Computed values

According to PBE0, caesium hexafluorohafnate (P3̄m1) has a heat of formation of -3.6 eV/atom.
At the PBEsol level, LiHg2AlCl6 (P1) shows a net magnetic moment μ of 0.0 μ_B/atom.
At the r2SCAN level, NaIrS₂ (R3̄m) (temperature: 300) shows a largest principal value of the r2SCAN BTE lattice thermal conductivity tensor at room temperature of 16.39 W m-1 K-1, an isotropic average of the lattice thermal conductivity tensor at room temperature without isotopic disorder (phonon Boltzmann equation, r2SCAN meta-GGA) of 11.71 W m-1 K-1, a Γ_4ph/Γ_total of heat-carrying phonons at room temperature (r2SCAN, BTE) of 13 % and a phonon mean-free-path at a normalised accumulated thermal conductivity of 0.5 at room temperature (Peierls–Boltzmann equation, r²SCAN) of 54.9 nm.
According to RPBE, NaZnNi₂O₄ (C2/m) (compare: mixture) has a GGA-RPBE atomic volume of 10.23 Å³ per atom, an E_form (GGA-RPBE) of -0.889 eV/atom and a maximum atomic moment m_max at the RPBE level of 1.42 Bohr magnetons.